First-principles data

| Crystal | Symmetry | System | expt. | Method | Remark | Result |
|---|---|---|---|---|---|---|
| Cu₄MnSc₅ | P4/mmm, #123 | (1 1 0) slab, 9.0 Å thick layer | - | r²SCAN | - | net magnetization 0.27 μB per atom |
| GeSi2 | I41/amd | neutral Ge vacancy, 30-atom cell, Ge-rich | - | LDA | doubtful: it includes the strain energy of another functional's geometry | defect formation energy 3.68 eV |
| Ir2CuO6 | P42/mnm | (100) surface, 8.9 Å film | - | SOGGA | doubtful: it includes the strain energy of another functional's geometry | surface energy 1.67 J/m2 |
| GaSc₄GeC₂ | P6̄m2, #187 | (112̄0) slab, 4.9 Å thick layer | - | r²SCAN | - | surface energy 1.53 J/m2 |
| GaV₄Ge | P4/mmm, #123 | - | - | PBEsol | without LO-TO splitting | highest Γ-point phonon frequency 333 cm^-1 |
| Ga₄Ni₄RuFe₃Mn₄ | P4̄3m, #215 | - | - | PBEsol | - | formation energy referenced to the F4̄3m phases of MnRuNiGa and MnFeNiGa -0.850 meV atom⁻¹; G_H 90.91 GPa; E_VRH 238.3 GPa; highest zone-center phonon frequency of the computed cell 302.2 cm^-1; Voigt-Reuss-Hill Poisson ratio ν_VRH 0.311; polycrystalline P-wave velocity 6.090 km s⁻¹ |
| BiCaSbO₆ | P312, #149 | - | - | MACE-MPA-0 (machine-learned potential) | - | formation energy per atom -1.79 eV atom⁻¹ |
| Co₂Y₂Mg₃ | P2/m, #10 | - | - | PBEsol | - | atomic volume 21.0 Å³ per atom |
| Rh₃Ru | P6₃/mmc, #194 | (0001) slab, 6.5 Å thick layer | - | HISS | - | computed band-gap energy 0.00 eV |
| Cu₉Ag₂AlNi₃ | Cm, #8 | - | - | HSE06 | - | net magnetization 0.14 μB per atom |
| Al₅As₃Sb₂ | Cm, #8 | Te replacing As (TeAs) (site 1 of 2), 1 out of 15 | - | HSE06 | - | computed max. energy gap near E_F 1.299 eV; computed HOMO-LUMO gap 0.000 eV |
| Ag₃Au₃Mg₂ | Immm, #71 | (1 0 0) slab, 9.6 Å thick layer | - | PBEsol | - | surface energy 0.91 J/m2 |
| W₂S₂SeTe | P3m1, #156 | I replacing Te (ITe) (site 2 of 2), 1 out of 6 | - | r²SCAN | doubtful | computed max. energy gap near E_F 0.324 eV |
| V₂Ta₃Si | Cmmm, #65 | - | - | OFR2 | doubtful: it includes the strain energy of another functional's geometry | formation energy referenced to the Cmmm phases of V₅Si and Ta₅Si 20.8 meV atom⁻¹ |
| PtBa₂Si | R3m, #160 | - | - | HSE06 | - | D(E) averaged from about 0.2 eV below to about 0.2 eV above E_F 0.499 states/eV per atom; average electron speed at the Fermi level 3.462 10⁵ m/s |
| BiAg₂BaAs | P4/nmm, #129 | Sr replacing Ba (SrBa), 1 out of 8 | - | r²SCAN+rVV10 | - | ΔE_sub 0.41 eV |
| trinickel silicide | I4/mmm, #139 | (1 0 0) slab, 7.0 Å thick layer | - | LDA | - | work function 4.84 eV |
| BiAgBaSe₃ | P2₁/m, #11 | Sn replacing Bi (SnBi), 1 out of 4 | - | B1WC | doubtful: the run may have ended in a false, metastable or unconverged electronic or spin state | computed max. energy gap near E_F 0.725 eV; computed HOMO-LUMO gap 0.000 eV; total spin magnetic moment of the cell 0.499 μB; maximum local spin moment 0.104 μB |
| Pd5AuAl6 | P2/m | - | - | PBEsol | - | D(E) averaged from about 0.4 eV below to about 0.4 eV above E_F 0.277 states/eV per atom |
| La3Ni2N3P2 | I4/mmm | (100) surface, 3.8 Å film | - | PBEsol+DMFT | - | largest persistent d-electron local moment in the paramagnet 0.038 μB; largest instantaneous d-electron local moment 0.720 μB; mass enhancement factor 1.024 |
| ZrSn₂F₈ | C2/m, #12 | - | - | rev-vdW-DF2 | doubtful | conduction-band effective mass 1.08 m_e |
| CZTS | I4̄, #82 | Bi replacing Sn (BiSn), 1 out of 5 | - | PBEsol | doubtful | total spin magnetic moment of the cell 0.444 μB; maximum local spin moment 0.032 μB |
| Zr5AlC2 | P-6m2 | neutral Al vacancy, 32-atom cell | - | r²SCAN | - | average displacement of first-nearest-neighbor atoms away from the defect site -0.009 Å; greatest distance moved by any host atom 0.199 Å |
| AlYMg | P6₃/mmc, #194 | (101̄0) slab, 13.1 Å thick layer | - | HSEsol | - | D(E) averaged from about 0.2 eV below to about 0.2 eV above E_F 0.665 states/eV per atom |
| BaMg3La2 | P4/mmm | neutral O interstitial, 24-atom cell | - | r²SCAN | - | greatest distance moved by any host atom 0.208 Å |
| MnSr₂TeO₆ | I4/m, #87 | - | - | SevenNet-0 (machine-learned potential) | not the ground state | frequency of the lowest Γ-point optical mode (negative values denote imaginary frequencies) -63.56 cm^-1 |
| Cu₂SiS₃ | Cm, #8 | - | Cu2SiS3 (phase not stated): band gap 2.56 eV | DD-r²SCANH | - | computed max. energy gap near E_F 2.497 eV; computed HOMO-LUMO gap 2.497 eV |
| NiAl₇Cu₄O₁₆ | C222₁, #20 | middle pair | - | optPBE-vdW | doubtful: it includes the strain energy of another functional's geometry | binding energy E_b of the defect pair (negative for attraction) 0.119 eV |
| PdRb₂F₃Br | Amm2, #38 | (1 1 0) slab, 5.4 Å thick layer | - | r²SCAN | - | ⟨d_NN⟩ 2.227 Å; distance between the top and bottom atomic planes of the slab 4.867 Å; shortest interatomic distance 1.965 Å |
| mullite-type Al₄Bi₂O₉ | - | Ti replacing Bi (TiBi), 1 out of 4 | - | DD-PBE0 | - | computed max. energy gap near E_F 3.373 eV; computed HOMO-LUMO gap 3.373 eV; total spin magnetic moment of the cell 1 μB; maximum local spin moment 0.682 μB |
| Cr3Sn | Pm-3n | - | - | r²SCAN+rVV10 | - | atomic volume 13.3 Å³ per atom |
| Ga₂PdRu | Fm3̄m, #225 | (1 1 0) slab, 6.4 Å thick layer | - | HSEsol | doubtful: it includes the strain energy of another functional's geometry | surface energy 1.57 J/m2 |